First-principles data

Task: estimate the r²SCAN+U result for Co2GeO4 (R-3m, No. 166).
Answer: root-mean-square displacement of Co along one axis at 0 K 0.039 Å, root-mean-square displacement of Ge along one axis at 0 K 0.033 Å and root-mean-square displacement of O along one axis at 0 K 0.053 Å

Q: What does r²SCAN give for the calcium magnesium oxide Ca3MgO4 (Cmmm, No. 65)?
A: The root-mean-square displacement of Ca along one axis at 0 K is 0.043 Å, the root-mean-square displacement of Mg along one axis at 0 K is 0.058 Å and the root-mean-square displacement of O along one axis at 0 K is 0.058 Å.